Computed values

At the transition-state theory on HSE06-D3(BJ)//r2SCAN+rVV10 level, the reaction Ru(acac)2(CO)2 → Ru(acac)2(CO)* + CO (Ru(acac)2(CO)2 = bis(acetylacetonato)dicarbonylruthenium) on amorphous Si3N4 with 4.3×10¹⁴ cm⁻² NH2 and 4.3×10¹⁴ cm⁻² NH (2.33 nm² periodic slab, gas held at 10 Pa) (remark: r2SCAN+rVV10 missed its lab check on sticking probabilities; its edge-sharing tetrahedra may be unusually reactive; one patch of a glass that a learned potential made; the saddle may be that of another motion; the slab has a lower form; with estimated vibrations) shows a common logarithm of the forward reaction rate coefficient (per second, from the adsorbed state) at 250 °C of -5.7.

According to transition-state theory on rev-vdW-DF2//r2SCAN+rVV10, the reaction [C4H9S]* + MoO2Cl2 → Cl* + [C4H9S]MoO2Cl at a full inhibitor layer of butanethiol (bound by BuSH + OH* → C4H9S* + H2O; 5.7 per nm²), less one molecule per cell, on wurtzite-structure (B4) CoO(0001) with 5.7 bridging OH per nm², standing in for the native oxide of cobalt (1.40 nm² periodic slab, gas held at 10 Pa) (remark: not checked against measurements; from a constrained structure, not a true saddle; its electronic state is in doubt; the top may be a constrained point on the way into the layer; this method nearly closes the oxide's gap; with estimated vibrations) has a common logarithm of the forward reaction rate coefficient (per second, from the adsorbed state) at 400 °C of 3.9.

According to transition-state theory on ωB97M-V//r2SCAN+rVV10, the reaction Ru(C5H5)(CO)2* + H2 → RuH(CO)2* + CpH on amorphous TiO2 with 4.1 OH per nm², carrying the product of O-H* + RuCpEt(CO)2 → O-Ru(C5H5)(CO)2* + C2H6 (1.46 nm² cell, gas at 10 Pa) (remark: not checked against measurements; one patch of a glass that a learned potential made; with estimated vibrations) has a common logarithm of the forward reaction rate coefficient (per second, from the adsorbed state) at 250 °C of -14.7.

At the transition-state theory on optB88-vdW//r2SCAN+rVV10 level, the reaction Cl* + MoO2Cl2 → MoO2Cl3* (bound by one of its O in the place of that Cl) on Cu(100)(c(2×2))-Cl with Cl at θ = 0.5 in hollow sites of fourfold coordination (1.01 nm² periodic slab, gas held at 10 Pa) (remark: r2SCAN+rVV10 missed its lab check on sticking probabilities; a higher saddle may lie on the way; the saddle may be that of another motion; with estimated vibrations) shows a common logarithm of the forward reaction rate coefficient (per second, from the adsorbed state) at 250 °C of 3.7.